Calculated properties

cubic yttrium oxide, pair made of a substitutional hafnium impurity at the yttrium site and an interstitial hydrogen atom, charge -1, spin 1/2, on the Y site with 6 O at a mean 2.28 Å, about C1 symmetry, nucleus: Y with 6 O at 2.27 to 2.36 Å, 3.81 Å from the atom with the most spin / PBEsol on HSE06 geometries (remark: hardly checked against measurements for such a metal; the orbital term is left out, and may be large; the isotropic part lacks core polarization) / ⁸⁹Y isotropic hyperfine coupling constant: -37.4 MHz / Y-89 axial HFCC b (A∥ = a_iso + 2b): -1.37 MHz